| Formula | Space group | Case | Functional | Remark | Result |
|---|---|---|---|---|---|
| Bi2Sb2SeTe5 | Cm | +1.5% uniaxial strain along [010] | PBE+D3(BJ) | - | strain energy 1.110 meV atom⁻¹; uniaxial stress σ (positive in tension) 0.747 GPa |
| rhombohedral Sb | R-3m | +0.5% uniaxial strain along [11-20] | r²SCAN | - | strain energy 0.159 meV atom⁻¹; uniaxial stress σ (positive in tension) 0.301 GPa |
| MnCr2O4 | F-43m | (001) in-plane biaxial strain of +1% | rigid-ion Morse (force field) | - | strain energy 1.142 meV atom⁻¹; ⟨σ∥⟩ (tension positive) 1.654 GPa |
| ordered Ge0.2Si0.8 | Cm | (100) in-plane biaxial strain of -0.5% | PBE | - | strain energy 0.635 meV atom⁻¹; ⟨σ∥⟩ (tension positive) -0.953 GPa |
| GaSc3O6 | R3 | +0.5% biaxial strain in the (0001) plane | PET-OMat-S (machine-learned potential) | - | strain energy 0.612 meV atom⁻¹; ⟨σ∥⟩ (tension positive) 1.692 GPa |
| Si6GeSn5 | Cm | applied [010]–[001] shear of +6.75% | SCAN | - | strain energy 9.901 meV atom⁻¹; shear stress 1.700 GPa |
| MgZnSeTe | Pmm2 | (001) in-plane biaxial strain of +1% | PBEsol+U | - | strain energy 0.811 meV atom⁻¹; ⟨σ∥⟩ (tension positive) 0.514 GPa |
| HfVO4 | Cmmm | +1.6% uniaxial strain along [100], other dimensions held | SevenNet-0 (machine-learned potential) | - | strain energy 3.670 meV atom⁻¹; uniaxial stress σ (positive in tension) 6.172 GPa |
| Na2In2S3 | C2/m | (010) in-plane biaxial strain of +1.6% | PBE | - | strain energy 2.116 meV atom⁻¹; ⟨σ∥⟩ (tension positive) 0.914 GPa |
| In2Ga4ScAlSe12 | P1 | (010) in-plane biaxial strain of -0.75% | PBE | doubtful: it includes the strain energy of another functional's geometry | strain energy 2.504 meV atom⁻¹ |
| MgLa2O4 | I4/mmm | applied [110]–[001] shear of +0.75% | PBEsol | - | strain energy 0.191 meV atom⁻¹; shear stress 0.610 GPa |
| Pt5CoSi2Ge | Pm | (001) in-plane biaxial strain of -1% | MACE-MPA-0 (machine-learned potential) | - | strain energy 2.135 meV atom⁻¹; ⟨σ∥⟩ (tension positive) -2.383 GPa |